Calculated properties

| Formula | Symmetry | Functional | Bulk modulus [GPa] |
|---|---|---|---|
| orthorhombic Y3AlSe2 | Immm, orthorhombic | PBEsol | 72 |
| tetragonal Zr2TiNbN4 | P4mm, tetragonal | MACE-MPA-0 (machine-learned potential) | 264 |
| Sr3Mg3In8 | Immm | PET-OMat-S (machine-learned potential) | 35 |
| cubic ScZr3O | Pm-3m, cubic | MACE-MPA-0 (machine-learned potential) | 106 |
| orthorhombic Hg4ZnSe4Te | Imm2, orthorhombic | Stillinger-Weber (force field) | 53 |
| monoclinic Ca2Al2SiGeO8F2 | C2, monoclinic | PBEsol | 123 |
| trigonal ordered InP0.75As0.25 | P3m1, trigonal | PBEsol | 64 |
| orthorhombic Y2Co3RhB4C2 | C222, orthorhombic | SevenNet-0 (machine-learned potential) | 198 |
| Mn2AlGa5 | C222 | PBEsol | 113 |
| monoclinic ZnGa2PoTe3 | Cm, monoclinic | PET-MAD-S 1.6 (machine-learned potential) | 34 |
| Mg4BiSbP2O12 | Amm2 | MACE-MPA-0 (machine-learned potential) | 82 |
| trigonal SnPbGeBr6 | P312, trigonal | rev-vdW-DF2 | 16 |
| tetragonal MgNb2Ir3 | P4/mmm, tetragonal | PBEsol | 208 |
| monoclinic In2Al3GaP4As2 | C2, monoclinic | PBEsol | 75 |
| Mg2Cd2Te3S | Cm | SOGGA | 43 |
| orthorhombic Ni3Sn2Sb | Cmcm, orthorhombic | PBEsol | 131 |